Calculated properties

According to r2SCAN+rVV10, C16H17NO5 (P-1) has a field gradient Vzz (N) of 2.61 ×10²¹ V/m², a field gradient's asymmetry (N) of 0.64, a quadrupole coupling size (N) of 1.29 MHz and a highest NQR line (N) of 1.18 MHz.